Relaxed structures from a DFT study of Mg on Hf's site next to Sc on Hf's site in HfO2 (Pca21)

They can include metastable forms, forms that only their symmetry keeps from distorting, and reference structures, such as a clean host or a free molecule. Many lattices were held, and may come from another functional. Learned potentials proposed many of the starting structures, and made any amorphous part.

A supercell with the defect (46 Hf, 1 Mg, 96 O and 1 Sc atoms, net moment 1 μB), relaxed in HSE06:
144
Lattice="-5.2461 -10.0602 5.0588 -5.2461 5.0301 -10.1176 5.2461 -5.0301 -10.1176" pbc="T T T"
Hf -0.171 -1.163 -17.695
O -1.384 -4.807 -16.437
O -1.39 0.199 -16.423
O -0.7 -2.163 -15.875
Hf -2.445 -6.091 -15.161
Hf 0.198 -3.839 -15.163
Hf -2.438 -1.166 -15.163
O -3.886 -5.218 -13.902
O -1.237 -4.844 -13.911
O -3.833 -0.189 -13.909
O -1.199 0.188 -13.897
O -2.04 -7.225 -13.396
O -4.555 -2.859 -13.361
O 0.723 -2.849 -13.362
O -4.444 -7.807 -13.294
O -1.92 -2.169 -13.345
Hf -2.756 -8.97 -12.602
Hf -0.184 -6.186 -12.623
Hf -5.485 -6.092 -12.619
Hf 2.467 -3.865 -12.623
Hf -2.817 -3.833 -12.615
Hf -0.164 -1.166 -12.632
Hf -2.805 1.174 -12.633
O -4.021 -10.251 -11.355
O -1.396 -9.896 -11.356
O -4.044 -5.198 -11.36
O 1.18 -5.214 -11.387
O 3.792 -4.922 -11.421
O -1.427 -4.847 -11.385
O -4.04 -0.19 -11.38
O -1.425 0.187 -11.377
O -0.719 -7.21 -10.86
O -3.303 -7.911 -10.795
O -5.932 -7.191 -10.823
O -3.332 -2.852 -10.825
O 2.006 -2.88 -10.837
O -5.948 -2.17 -10.832
O -0.688 -2.165 -10.827
O -3.32 2.149 -10.81
Hf -2.429 -11.255 -10.07
Hf -5.047 -8.873 -10.082
Hf 0.183 -8.87 -10.119
Hf -2.454 -6.213 -10.096
Hf 2.805 -6.195 -10.105
Hf -5.074 -3.843 -10.085
Hf 0.207 -3.838 -10.108
Hf -2.451 -1.163 -10.109
Hf -5.074 1.168 -10.1
O 1.407 -5.22 -8.858
O -1.2 -4.84 -8.856
O -1.24 0.193 -8.857
O -3.804 -10.255 -8.826
O -1.189 -9.864 -8.849
O -3.833 -5.214 -8.84
O -6.469 -4.854 -8.849
O 4.009 -4.873 -8.819
O -3.847 -0.207 -8.845
O -6.463 0.173 -8.848
O -1.835 -12.251 -8.263
O -4.514 -7.895 -8.273
O 0.721 -7.88 -8.318
O -7.157 -7.208 -8.305
O -1.909 -7.214 -8.298
O 3.345 -7.209 -8.303
O -4.541 -2.863 -8.287
O 0.759 -2.834 -8.326
O -7.15 -2.196 -8.32
O -1.909 -2.185 -8.315
O -4.546 2.156 -8.288
Hf -0.063 -11.221 -7.66
Hf -8.068 -3.926 -7.65
Hf 2.461 -8.857 -7.58
Hf -5.416 -6.218 -7.575
Hf -0.174 -6.199 -7.588
Hf -2.794 -3.858 -7.573
Hf 2.492 -3.874 -7.608
Hf -5.439 -1.177 -7.579
Hf -0.184 -1.174 -7.592
Hf -2.805 1.173 -7.588
Hf -2.757 -8.93 -7.53
O -9.203 -5.265 -6.373
O -4.077 -10.201 -6.33
O 1.254 -10.187 -6.341
O -1.353 -10.081 -6.308
O -4.036 -5.223 -6.316
O 1.221 -5.222 -6.328
O -1.41 -4.853 -6.322
O -6.666 -4.795 -6.31
O -4.043 -0.197 -6.312
O -1.415 0.175 -6.338
O 0.22 -12.497 -5.91
O -8.822 -2.67 -5.905
O 1.917 -7.876 -5.759
O -5.957 -7.179 -5.779
O -0.728 -7.242 -5.807
O 1.929 -2.87 -5.786
O -3.371 -2.847 -5.777
O -6.082 -2.192 -5.77
O -0.718 -2.189 -5.791
O -3.314 2.161 -5.756
O -3.304 -7.913 -5.747
Hf -5.097 -8.88 -5.061
Hf 0.149 -8.897 -5.061
Hf -7.721 -6.19 -5.059
Hf -5.089 -3.856 -5.055
Hf 0.185 -3.855 -5.056
Mg 0.129 -14.265 -5.026
Sc -2.588 -11.194 -4.956
Hf -2.455 -6.2 -5.047
Hf -2.449 -1.172 -5.047
O -3.908 -10.222 -3.776
O -1.263 -9.806 -3.777
O -9.076 -5.236 -3.752
O -3.844 -5.199 -3.798
O -6.462 -4.849 -3.781
O -1.208 -4.843 -3.804
O -3.846 -0.193 -3.787
O -1.2 0.178 -3.813
O -4.546 -7.87 -3.263
O -1.926 -2.186 -3.261
O -1.8 -12.263 -3.247
O -7.166 -7.204 -3.237
O -1.927 -7.171 -3.241
O 0.708 -2.86 -3.247
O -4.59 -2.85 -3.244
Hf -2.819 -8.868 -2.548
Hf -5.42 -6.215 -2.519
Hf -0.179 -6.196 -2.526
Hf -2.803 -3.854 -2.522
Hf -0.175 -1.167 -2.507
O -4.027 -10.263 -1.281
O -1.424 -9.859 -1.253
O -4.038 -5.213 -1.263
O -1.419 -4.846 -1.267
O -3.328 -7.886 -0.767
O -5.953 -7.212 -0.722
O -3.332 -2.851 -0.729
O -0.693 -2.184 -0.707
Hf -2.447 -11.264 -0.005
Hf -5.07 -8.906 -0.029
Hf -2.445 -6.228 -0.001
O -3.842 -10.268 1.224
O -3.822 -5.209 1.257
O -4.466 -7.879 1.678
